Formula, Space group, Case, Method, Remark, Result
"Al adatom on Al3Zr(111) (L12 structure, Al/Zr-terminated)", -, unreconstructed surface, r2SCAN, this method missed its lab check on pure metals' adatoms; uses lower magnetic states in which it wasn't relaxed, "migration energy Em 0.49 eV; diffusion activation energy Q = E_f + Em, stoichiometric crystal at 300 °C 1.35 eV"
amorphous GaZnO_x (Ga/Zn = 2/1), -, "Zn atom (bonded to 4 O at 1.93 to 2.09 Å), defect-free, melt-quenched sample 2", LAK on r2SCAN geometries, such values missed their lab check; a learned potential made the glass, ⁶⁷Zn NQCC (C_Q) 52.6 MHz
gas-phase reaction Ru(chd)(CO)2 + SiF(OH)(OSiH3)2 → RuH(OSiF(OSiH3)2)(chd)(CO)2, -, "second reactant: a molecular model of a silanol beside a fluoride; surface modeled: silica; chd: 1,3-cyclohexadiene", r2SCAN-D4//ωB97X-D3(BJ), not checked against measurements; the path may end in a higher isomer of the product, ΔH_rxn at 298 K -42.7 kJ/mol
an O vacancy in amorphous In-Ga oxide (In:Ga = 1:5), -, "180-atom sample no. 4, Fermi level at the conduction band minimum, against ½O2", r2SCAN, a learned potential made the glass; not checked against measurements, formation energy of the most favorable site in the 0 charge state 2.88 eV
heavily aluminum-doped Si3Ge (P-4m2) with 4.17% silicon-site substitution (1.5×10²¹ cm⁻³), -, "ordered alloy, periodic array of neutral dopants, site beside 2 Si and 2 Ge, at the undoped r2SCAN lattice, site symmetry mm2, no spin-orbit coupling", HSE06 on r2SCAN geometries, "not checked against measurements; another form is close in energy, and other methods may prefer it", rigid-band Fermi energy measured downward from the valence band edge of the dopant-free host at matched hole density 0.423 eV; Fermi-level DOS of the undoped crystal in the rigid-band approximation (RBA) at the same hole density p 5.9e+21 per eV per cm³
"WOCl4 + NH3 → W(NH2)(OH)Cl4 (addition, gas phase)", -, -, ωB97X-D3(BJ), -, Hirshfeld charge of the tungsten atom in the product 0.65 e
monoclinic ZrO2, P21/c, "vacancy of O next to a vacancy of O, charge +1, spin 1/2, on the O site with 4 Zr at a mean 2.21 Å and the O site with 3 Zr at a mean 2.09 Å, about C1 symmetry, nucleus: Zr with 7 O at 2.05 to 2.28 Å, 6.3 Å from the atom with the most spin", HSE06, "hardly checked against measurements for such a metal; much of the isotropic part may be the PAW potential's error; the isotropic part is numerically unsure by about 3 MHz; the orbital term is left out, and may be large; the isotropic part lacks core polarization", isotropic ⁹¹Zr HFCC -6.62 MHz
gaseous WH6, -, -, PBE0-D3(BJ), -, μ 1.74 D; E_HOMO -8.52 eV; computed ΔE_HOMO-LUMO 6.14 eV; zero point energy 120.7 kJ/mol; absolute entropy at 298 K (standard state) 251 J/(mol K); harmonic wavenumber of the strongest infrared band 1996 1/cm
anatase TiO2, I41/amd, interstitial W atom (W_i), DD-RSH-CAM, "a lower state may be missing; spin-orbit coupling matters here, and is left out; less sure for a partly filled d or f shell; this method missed its lab check", (4+/3+) charge transition level above the VBM 3.66 eV; (4+/3+) charge transition level below the CBM 1.00 eV; (3+/2+) charge transition level above the VBM 4.02 eV; (3+/2+) charge transition level below the CBM 0.64 eV
gas-phase reaction AlH(N(CH3)2)2 → AlH2(N(CH3)2) + CH3NCH2, -, -, r2SCAN-D4//PBE0-D3(BJ), the same calculation in ωB97M-V missed its lab check on main-group barriers; the saddle lies below the separated products, "activation enthalpy ΔH‡ at 298 K, one step 162.1 kJ/mol"
"fluorinated bixbyite Y2O3(111), with 3.1 bridging F per nm²", -, "etch step HF(g) → F (on 3 Y) + H (on 1 O) (HF splitting its H-F bond, starting over Y and O), 1.94 nm² cell", r2SCAN+rVV10, charges from the smooth valence density, net charge of the gas-derived atoms from Bader analysis of the adsorbed product state -0.22 e
α-cristobalite SiO2(101) with 4.9 single Si-OH groups per nm², -, "reaction O-AlMe2* + H → O-AlMe* + CH4 (ligand's removal by a hydrogen atom; following O-H* + AlMe3 → O-AlMe2* + CH4; the grafted Al is bonded to one O and one OH of the surface), 1.63 nm² simulation cell", transition-state theory on ωB97M-V//r2SCAN+rVV10, not checked against measurements, log10 of the rate in s⁻¹ per unoccupied site for gas-phase reactant at 1 Torr crossing the barrier at 100 °C -9.6; log10 of the rate in s⁻¹ per unoccupied site for gas-phase reactant at 1 Torr crossing the barrier at 200 °C -6.7; log10 of the rate in s⁻¹ per unoccupied site for gas-phase reactant at 1 Torr crossing the barrier at 300 °C -4.7; log10 of the rate in s⁻¹ per unoccupied site for gas-phase reactant at 1 Torr crossing the barrier at 400 °C -3.4
a free-standing (100) film of 6 cation layers cut from θ (C2/m) Al2O3, -, "indexed on a 11.8 × 2.9 × 5.6 Å cell, in-plane lattice relaxed, with areas as cut, bare", r2SCAN+rVV10, not checked against measurements, "E_surf (mean of both faces) 0.97 J/m^2; energy relative to the bulk α (corundum, R-3c) phase 240.9 meV per cation; energy of the crystal that it was cut from relative to the bulk α (corundum, R-3c) phase 76.9 meV per cation; absolute value of the vacuum-level discontinuity across the film 0.00 eV"
reaction SiHCH3* → CH3* + SiH* on Si-terminated IrSi(011) (axes b < a < c), -, -, rev-vdW-DF2, this method missed its lab check, transition-state energy relative to the adsorbed reactant 0.85 eV
AlEt3 adsorbed on bare β-Ga2O3(010), -, "coverage 0.73 per nm², reacted: split into AlC4H10 (on Ga and O) and C2H5 (on Ga), 1 Al-C bond opened", r2SCAN+rVV10, "not checked against measurements; counts from the monomer, though the vapour can be largely dimers; the surface is metastable, as it has a lower form; other products may be lower", E_ads for reactive adsorption from the gas phase (negative if exothermic) -5.26 eV
cyclo[CH2CH2CH2CH2CH2]* + * → cyclo[CH2CH2CH2CH2CH]* + H* over Ir(211), -, -, rev-vdW-DF2, -, stretched C-H bond length in the TS geometry (bond breaking) 1.36 Å; magnitude of the TS imaginary frequency with the slab atoms held fixed 460 1/cm; transition-state net Bader charge of the adsorbate 0.20 e; zero-point energy contribution to the forward activation barrier -0.12 eV
polar orthorhombic (Pca21) Hf0.25Zr0.75O2 with Ce on 3.12% of the cation sites, -, "σ = 0, Zr24Hf7CeO64 SQS (one configuration), homogeneous P reversal through Pbcm, O anions traversing the metal planes", HSE06 on r2SCAN+rVV10 geometries, -, computed band-gap energy (at the transition state) 4.01 eV
bare a-InGaZnO4, -, "Si atom (bonded to 3 H and N, and to O of the surface) of intact adsorbed trisilylamine, surface coverage 0.86 nm⁻²", HSE06 ΔSCF on r2SCAN+rVV10 geometries, "its lab check passed, but had no case like this; one small patch, and a learned potential made the glass; at best metastable, as a reacted form is lower", Si 2p3/2 core-electron binding energy (CEBE) from the adsorbate-free substrate's vacuum level on a scale anchored to one measured line 106.92 eV
formation of [Ti(C2O4)(OH)(H2O)3]⁺(aq) from [TiO(C2H2O4)(H2O)4]²⁺(aq) with release of H⁺ and H2O into solution, -, "ligand, in any protonation state: oxalate", r2SCAN-D4/SMD//B3LYP-D4 with 12 explicit outer waters, the same calculation in ωB97M-V/SMD missed its lab check; the method's mean absolute error on like measurements is 2.6 log units; a structure keeps a stray imaginary mode, pK_a at 25 °C -6.8
"a rearranged form of bare β-Si3N4(0001), after replacing 1.3 N per nm² by 3 F each", -, 1.50 nm² cell, r2SCAN+rVV10, "a rebuilt layer, which a real surface needn't reach; from a provisional projection", "mean ICOHP in the starting surface of the silicon–nitrogen back bonds that remain intact, surface Si subsequently bonded to 1 added F -7.63 eV; ⟨ICOHP⟩ of intact Si–N backbonds, after modification, surface Si with 1 added F -8.10 eV"
CaPd2Ge2, I4/mmm, r²SCAN geometry, r2SCAN + spin-orbit coupling, -, vF (Fermi-surface average) 6.74 ×10⁵ m/s
CH2NCH* dissociation to CH2* and HCN* on the mixed Ni/Si termination of NiSi(010) (b < a < c setting), -, -, optB88-vdW//rev-vdW-DF2, the same calculation in rev-vdW-DF2 missed its lab check, transition-state energy relative to the adsorbed reactant 1.20 eV
reaction Si(CH3)3(N(C(CH3)(NCH(CH3)2))(CH(CH3)2))* → Si(CH3)2(N(C(CH3)(NCH(CH3)2))(CH(CH3)2))* + CH3* on Cu(111), -, -, RPBE//rev-vdW-DF2, "the surface itself rearranges; the reactant is unbound in this method, so this means little", transition-state energy relative to the adsorbed reactant 2.82 eV
aqueous cleavage of the Sn-O bond of Sn(CH3)(OH)2-OSn(OH)2CH3 (a cluster model of a tin-oxo resist) by HF2⁻, -, "3 extra explicit H2O, [etchant] = 1 M, incoming ligand coordinates to the metal first", ωB97M-V/C-PCM//B3LYP-D4, "this method missed its lab check; the change with temperature is unreliable; the metal has fewer neighbors than in many solids, so may react far more easily than its film; the metal may hold too few waters; ωB97M-V's barriers on metals are below measured ones; forms with a further bridge, which can be much lower, were left out", log10 of the Eyring rate constant per bond (s⁻¹) at 80 °C and 1 M etchant 7.6